CaSnZn(10-10) surface (space group P63mc, no. 186), 8.0 Å thick layer by PBEsol -> surface energy σ 1.25 J/m²
Zr5FeZn4 (space group P4/mmm), (110) surface, 9.2 Å film by r2SCAN+rVV10 -> surface energy σ 2.01 J/m²
Cl2HfTe2(110) surface (space group C2/m, no. 12), 10.7 Å thick layer by WC (remark: doubtful: it includes the strain energy of another functional's geometry) -> surface energy σ 0.10 J/m²
S2Sc5(001) surface (space group C2/c, no. 15), 15.5 Å thick layer by HSE12s (remark: doubtful: it includes the strain energy of another functional's geometry) -> surface energy σ 1.30 J/m²